KNO3 phase IV [Pnma] was studied in r2SCAN, where its main component V_zz of the EFG tensor at K equals 1.40 ×10²¹ V/m², its electric field gradient asymmetry η at the potassium nucleus equals 0.99, its magnitude of C_Q(K) equals 2.04 MHz, its highest K NQR frequency equals 1.18 MHz, its main component V_zz of the EFG tensor at N equals -0.147 ×10²¹ V/m² and its electric field gradient asymmetry η at the nitrogen nucleus equals 0.74.
Ni4GaAl [C2/m] was studied in r2SCAN, where its interband contribution to ε_2 at 3 eV equals 8.6 and its interband contribution to ε_2 at 5 eV equals 9.3.
BaPt2GeBi [P2_1/m] was studied in r2SCAN, where its main component V_zz of the EFG tensor at Ba equals 3.47 ×10²¹ V/m², its electric field gradient asymmetry η at the barium nucleus equals 0.57, its magnitude of C_Q(Ba) equals 19.8 MHz, its highest Ba NQR frequency equals 10.4 MHz, its main component V_zz of the EFG tensor at Ge equals 6.92 ×10²¹ V/m² and its electric field gradient asymmetry η at the germanium nucleus equals 0.96.
Within r2SCAN, Ti4AuGaC2 [P-6m2] is found to have an incompressibility of 160 GPa.
Co3PdPt4 [Cmmm] was studied in r2SCAN, where its N_3d(E_F) of Co in states/(eV·Co atom) equals 0.74, its N_4d(E_F) of Pd in states/(eV·Pd atom) equals 0.49 and its N_5d(E_F) of Pt in states/(eV·Pt atom) equals 0.39.
Sc4RhIr3 [I4/mmm] was studied in r2SCAN, where its ħω_p equals 3.34 eV, its r.m.s. Fermi speed equals 5.51 ×10⁵ m/s, its resistivity–mean free path product (ρλ) equals 27.3 ×10⁻¹⁶ Ω m², its plasma frequency along the direction where it is lowest equals 3.25 eV, its maximum Drude plasma frequency equals 3.53 eV and its resistivity–mean free path product along the best axis equals 26.0 ×10⁻¹⁶ Ω m².
PrHIBr [P-3m1] was studied in r²SCAN+rVV10, where its electron DOS effective mass equals 5.1 mₑ, its effective density of states in the conduction band at 300 K equals 2.9e+20 cm⁻³, its ΔE to next CB equals 0.13 eV, its m_h equals 1.6 mₑ, its density of states effective mass of holes equals 2.4 mₑ and its effective density of states at the valence band edge at 300 K equals 9.5e+19 cm⁻³.
SrLa2Te3 [Immm] was studied in r²SCAN+rVV10, where its DOS at E_F with SOC equals 0.50 per eV per atom.
Within r2SCAN, scheelite-type RbOsO4 is found to have an enthalpy of formation of -1.40 eV atom⁻¹.
Within r²SCAN+rVV10, K3Dy2BiTe6 [C2/m] is found to have a nearest-neighbour bond length d(Dy–Te) of 3.09 angstrom, a nearest-neighbour bond length d(Bi–Te) of 3.14 angstrom and a nearest-neighbour bond length d(K–Te) of 3.46 angstrom.
BaIr2Zn2B [P4/mmm] was studied in r2SCAN, where its DOS(E_F) equals 0.33 per eV per atom.
Sc2CBi [R-3m] was studied in r2SCAN, where its ratio of absorption cross-section to particle volume for a small sphere suspended in water at wavelengths of 400 to 700 nm equals 17 μm²/μm³ and its ratio of absorption cross-section to particle volume for a small sphere suspended in water at wavelengths of 700 to 1350 nm equals 4.5 μm²/μm³.
Cu6MnCm4S10 [P-1] was studied in r2SCAN, where its total magnetization equals 0.00 μB per formula unit.
Within r²SCAN+rVV10, La4CoBi2 [I4/mmm] is found to have a magnetic moment per atom of 0.04 μB per atom.
Within r²SCAN+rVV10, Ba3Rh4Sb4 [Immm] is found to have a total spin magnetic moment with spin-orbit coupling of 0.44 μB per formula unit.
Within r²SCAN+rVV10, C12H16CaCl2N4O4 [C2/c] is found to have an effective mass of electrons of 14.00 mₑ.
K2Sc2PaS6 [C2/m] was studied in r²SCAN+rVV10, where its effective mass of electrons equals 1.50 mₑ.
Ru2TiGe [P4/mmm] was studied in r2SCAN, where its average Ru Bader charge equals -0.80 e, its average Ti Bader charge equals 1.47 e and its average Ge Bader charge equals 0.13 e.
Within r²SCAN+U, KV(SO4)2 [C2/m] is found to have a 3p orbital population per K atom (occupied states) of 6.0, an occupied K 3p band center relative to the valence band maximum of -12.03 eV, a 3d orbital population per V atom (occupied states) of 3.0, an occupied V 3d band center relative to the valence band maximum of -2.30 eV, a 3p orbital population per S atom (occupied states) of 1.2 and an occupied S 3p band center relative to the valence band maximum of -7.55 eV.
Ca4Cu3Al [Pmm2] was studied in r2SCAN, where its incompressibility equals 38 GPa.
Within r2SCAN, Sr2MgAu3As4 [P-4m2] is found to have a computed energy gap including spin-orbit interaction of 0.00 eV.
Within r²SCAN+rVV10, Mg2HgZn2Se5 [I-4m2] is found to have a shear elastic modulus of 19.6 GPa, a Young's modulus E of 52.7 GPa, a Poisson ratio (ν) of 0.35, a density ρ of 5.13 g/cm³, a bulk modulus (K) of 57.4 GPa and a universal anisotropy index A^U of 1.0.
MgPtAuZn [F-43m] was studied in r2SCAN, where its nearest-neighbour bond length d(Mg–Au) equals 2.72 angstrom, its nearest-neighbour bond length d(Mg–Pt) equals 2.72 angstrom and its nearest-neighbour bond length d(Pt–Zn) equals 2.72 angstrom.
Within r2SCAN, NbMnGe [P-62m] is found to have a maximum spin moment within an atomic sphere of 3.28 Bohr magnetons.
EuGe(BO3)2 [R-3] was studied in r2SCAN, where its magnitude of C_Q(Ge) equals 3.47 MHz, its highest Ge NQR frequency equals 0.578 MHz, its main component V_zz of the EFG tensor at B equals 2.74 ×10²¹ V/m², its electric field gradient asymmetry η at the boron nucleus equals 0.00, its magnitude of C_Q(B) equals 2.69 MHz and its highest B NQR frequency equals 1.35 MHz.
Within r²SCAN with spin–orbit coupling, 3R β-copper(I) thiocyanate [R3m] is found to have a SOC-induced valence-band spin splitting of 0.00 meV and a conduction-electron spin splitting of 14 meV.
Within HSE06, FrRbAu2 [Amm2] is found to have a computed band gap E_g of 0.14 eV.
La8ZnSi2 [C2/m] was studied in r2SCAN, where its ħω_p equals 2.38 eV, its r.m.s. Fermi speed equals 2.56 ×10⁵ m/s, its resistivity–mean free path product (ρλ) equals 23.8 ×10⁻¹⁶ Ω m², its plasma frequency along the direction where it is lowest equals 2.14 eV, its maximum Drude plasma frequency equals 2.50 eV and its resistivity–mean free path product along the best axis equals 21.5 ×10⁻¹⁶ Ω m².
Within r²SCAN+rVV10, BiN3S4Cl4 [P-1] is found to have an average Bi Bader charge of 1.74 e, an average N Bader charge of -1.60 e, an average S Bader charge of 1.39 e and an average Cl Bader charge of -0.63 e.
Ag7Te2S2 [C2/m] was studied in r2SCAN, where its ⟨ε_2^inter⟩ (800–2500 nm) equals 7.3.
Cs2SeS [P2_1/c] was studied in r²SCAN+rVV10, where its nearest-neighbour bond length d(Se–S) equals 2.29 angstrom and its nearest-neighbour bond length d(Cs–S) equals 3.38 angstrom.
Within r2SCAN, AcMgOsO6 [P312] is found to have an enthalpy of formation of -2.26 eV atom⁻¹.